Computed values

Crystal & Theory & Remark & Energy of formation (E_form) [eV/atom] \\
\hline
amorphous Al–Y–Si–Ta–O (14.8 at.% Al, 9.5 at.% Y, 6.7 at.% Si, 5.5 at.% Ta and 63.5 at.% O) & r2SCAN & a learned potential made the glass & -3.238 \\
amorphous GeAsSbTeSe (atomic ratio Ge:As:Sb:Te:Se = 11.5:24:13:25.8:25.8) & r2SCAN+D3 & a learned potential made the glass & -0.0161 \\
amorphous GeAsS (atomic ratio Ge:As:S = 20:24:56) & r2SCAN+D3 & a learned potential made the glass & -0.173 \\
amorphous GeAsSe (atomic ratio Ge:As:Se = 25:9:66) & r2SCAN+D3 & a learned potential made the glass & -0.148 \\